1. calcium- and silicon-codoped wurtzite Al0.75Sc0.25N, with 2.08% and 2.08% of cation sites occupied, respectively, 0 GPa, Al34Sc12SiCaN48 quasirandom supercell, single configuration: r2SCAN+rVV10 mean Z*_⊥(Al), perpendicular to c 2.61 e, mean Z*_33 of Al (3 ∥ c) 2.73 e, mean Z*_⊥(Sc), perpendicular to c 2.97 e, mean Z*_33 of Sc (3 ∥ c) 3.25 e, mean Z*_⊥(Ca), perpendicular to c 2.21 e, mean Z*_33 of Ca (3 ∥ c) 2.15 e
2. elementary step CH3NC(CH2)NCH3* + * → CH3NC(CH2)NCH2* + H* on Ru(10-11): harmonic transition-state theory on rev-vdW-DF2 (remark: this method missed its lab check on barriers) log₁₀ of the forward rate constant k_f (s⁻¹) at 200 °C 7.8, log₁₀ of the forward rate constant k_f (s⁻¹) at 300 °C 8.7, log₁₀ of the forward rate constant k_f (s⁻¹) at 400 °C 9.3, log₁₀(k_−1/s⁻¹), reverse step, per site with θ = 1 for each reacting adsorbate, T = 300 °C 5.9
3. amorphous InGaZnO4 of low density (5.24 g/cm³), Zn atom (bonded to 4 O; 2.19 Å from the defect) at an O vacancy holding two H (charge +2; as one H on metal and a hydroxyl; the missing O was bonded to 2 In and 2 Zn; nearest metals In at 2.0 Å, In at 2.2 Å, Zn at 2.2 Å, Zn at 2.3 Å and Ga at 3.4 Å): r2SCAN meta-GGA (remark: such values missed their lab check; a learned potential made the glass) zinc-67 quadrupolar coupling C_Q 35.2 MHz, electric field gradient asymmetry parameter 0.65
4. zincblende Si0.5Ge0.5, Se substitutional on Si (SeSi), an ordered alloy, charge +2, atom: Si with 4 Ge at 2.39 to 2.41 Å, 4.0 Å from the defect: HSE06 ΔSCF on r2SCAN geometries (remark: such values missed their lab check; one k-point can split like atoms by about 0.3 eV; the frozen core may make Si's shifts 10 to 20% too large) Si 2p binding energy shift with respect to the pristine bulk 0.56 eV